Crystal	System	Method	Remark	Result
gaseous BH2Et	name: ethylborane	binary-encounter-Bethe (BEB) theory on Hartree-Fock orbitals with an ωB97M-V threshold	not checked against measurements	peak total electron-impact ionization cross section 8.23 Å²; electron energy at the peak of the ionization cross section 72 eV
gaseous Zn(OMe)	name: methoxozinc	binary-encounter-Bethe (BEB) theory on Hartree-Fock orbitals with an ωB97M-V threshold	not checked against measurements	peak total electron-impact ionization cross section 7.47 Å²; electron energy at the peak of the ionization cross section 83 eV
gaseous WF5(NEtMe)	name: (ethylmethylamido)pentafluorotungsten	binary-encounter-Bethe (BEB) theory on Hartree-Fock orbitals with an ωB97M-V threshold	not checked against measurements; Hartree-Fock's electronic state may differ from DFT's	peak total electron-impact ionization cross section 16.6 Å²; electron energy at the peak of the ionization cross section 102 eV
gaseous Fe(C4H6)(CO)3	name: (butadiene)tricarbonyliron	binary-encounter-Bethe (BEB) theory on Hartree-Fock orbitals with an ωB97M-V threshold	not checked against measurements; Hartree-Fock's electronic state may differ from DFT's	peak total electron-impact ionization cross section 19.1 Å²; electron energy at the peak of the ionization cross section 92 eV
gaseous GaH3(NCMe)	name: (acetonitrile)trihydridogallium	binary-encounter-Bethe (BEB) theory on Hartree-Fock orbitals with an ωB97M-V threshold	not checked against measurements	peak total electron-impact ionization cross section 10.3 Å²; electron energy at the peak of the ionization cross section 74 eV
gaseous FCO	name: fluoroformyl radical	binary-encounter-Bethe (BEB) theory on Hartree-Fock orbitals with an ωB97M-V threshold	-	peak total electron-impact ionization cross section 3.63 Å²
gaseous TeO2Cl2	name: dichlorodioxotellurium	binary-encounter-Bethe (BEB) theory on Hartree-Fock orbitals with an ωB97M-V threshold	not checked against measurements	peak total electron-impact ionization cross section 11.8 Å²; electron energy at the peak of the ionization cross section 82 eV
gaseous SeOBr	name: bromooxoselenium	binary-encounter-Bethe (BEB) theory on Hartree-Fock orbitals with an ωB97M-V threshold	not checked against measurements	peak total electron-impact ionization cross section 8.47 Å²; electron energy at the peak of the ionization cross section 70 eV
gaseous SnF2(NH2)	name: amidodifluorotin	binary-encounter-Bethe (BEB) theory on Hartree-Fock orbitals with an ωB97M-V threshold	not checked against measurements	peak total electron-impact ionization cross section 7.32 Å²; electron energy at the peak of the ionization cross section 92 eV
gaseous SiHBr3	name: tribromosilane	binary-encounter-Bethe (BEB) theory on Hartree-Fock orbitals with an ωB97M-V threshold	not checked against measurements	peak total electron-impact ionization cross section 14.4 Å²; electron energy at the peak of the ionization cross section 63 eV
gaseous OsMe4	name: tetramethylosmium	binary-encounter-Bethe (BEB) theory on Hartree-Fock orbitals with an ωB97M-V threshold	not checked against measurements; Hartree-Fock's electronic state may differ from DFT's	peak total electron-impact ionization cross section 19.5 Å²; electron energy at the peak of the ionization cross section 70 eV
gaseous MoPhF5	name: pentafluoro(phenyl)molybdenum	binary-encounter-Bethe (BEB) theory on Hartree-Fock orbitals with an ωB97M-V threshold	not checked against measurements; Hartree-Fock's electronic state may differ from DFT's	peak total electron-impact ionization cross section 18.7 Å²; electron energy at the peak of the ionization cross section 98 eV
gaseous SnH(NMe2)	name: (dimethylamido)hydridotin	binary-encounter-Bethe (BEB) theory on Hartree-Fock orbitals with an ωB97M-V threshold	not checked against measurements	peak total electron-impact ionization cross section 12.6 Å²; electron energy at the peak of the ionization cross section 65 eV
gaseous Si(OH)	name: hydroxosilicon	binary-encounter-Bethe (BEB) theory on Hartree-Fock orbitals with an ωB97M-V threshold	not checked against measurements	peak total electron-impact ionization cross section 5.62 Å²; electron energy at the peak of the ionization cross section 61 eV
gaseous W(CO)4(SMe2)	name: tetracarbonyl(dimethyl sulfide)tungsten	binary-encounter-Bethe (BEB) theory on Hartree-Fock orbitals with an ωB97M-V threshold	not checked against measurements; Hartree-Fock's electronic state may differ from DFT's	peak total electron-impact ionization cross section 25.0 Å²; electron energy at the peak of the ionization cross section 80 eV
gaseous OsOCl3	name: trichlorooxoosmium	binary-encounter-Bethe (BEB) theory on Hartree-Fock orbitals with an ωB97M-V threshold	not checked against measurements; Hartree-Fock's electronic state may differ from DFT's	peak total electron-impact ionization cross section 13.9 Å²; electron energy at the peak of the ionization cross section 80 eV
gaseous RuS2	name: ruthenium disulfide	binary-encounter-Bethe (BEB) theory on Hartree-Fock orbitals with an ωB97M-V threshold	not checked against measurements; its ionization threshold is unsure; Hartree-Fock's electronic state may differ from DFT's; a ground state's spin is unsure	peak total electron-impact ionization cross section 11.6 Å²; electron energy at the peak of the ionization cross section 66 eV
gaseous TiEtCl2	name: dichloro(ethyl)titanium	binary-encounter-Bethe (BEB) theory on Hartree-Fock orbitals with an ωB97M-V threshold	not checked against measurements; Hartree-Fock's electronic state may differ from DFT's	peak total electron-impact ionization cross section 14.8 Å²; electron energy at the peak of the ionization cross section 73 eV
gaseous SF4Br	name: bromotetrafluorosulfur	binary-encounter-Bethe (BEB) theory on Hartree-Fock orbitals with an ωB97M-V threshold	not checked against measurements; a species has a lower, rearranged form	peak total electron-impact ionization cross section 9.92 Å²; electron energy at the peak of the ionization cross section 96 eV
gaseous Si(tBu)F3	name: (tert-butyl)trifluorosilane	binary-encounter-Bethe (BEB) theory on Hartree-Fock orbitals with an ωB97M-V threshold	not checked against measurements	peak total electron-impact ionization cross section 14.6 Å²; electron energy at the peak of the ionization cross section 90 eV
gaseous ClO3F	name: fluorotrioxochlorine	binary-encounter-Bethe (BEB) theory on Hartree-Fock orbitals with an ωB97M-V threshold	not checked against measurements	peak total electron-impact ionization cross section 6.41 Å²; electron energy at the peak of the ionization cross section 114 eV
gaseous W(NO)	name: nitrosyltungsten	binary-encounter-Bethe (BEB) theory on Hartree-Fock orbitals with an ωB97M-V threshold	not checked against measurements; Hartree-Fock's electronic state may differ from DFT's; a ground state's spin is unsure; spin-contaminated	peak total electron-impact ionization cross section 8.70 Å²; electron energy at the peak of the ionization cross section 73 eV
gaseous RuI(CO)3	name: tricarbonyliodoruthenium	binary-encounter-Bethe (BEB) theory on Hartree-Fock orbitals with an ωB97M-V threshold	not checked against measurements; Hartree-Fock's electronic state may differ from DFT's	peak total electron-impact ionization cross section 17.5 Å²; electron energy at the peak of the ionization cross section 76 eV
gaseous Mg(vinyl)2	name: divinylmagnesium	binary-encounter-Bethe (BEB) theory on Hartree-Fock orbitals with an ωB97M-V threshold	not checked against measurements	peak total electron-impact ionization cross section 13.5 Å²; electron energy at the peak of the ionization cross section 64 eV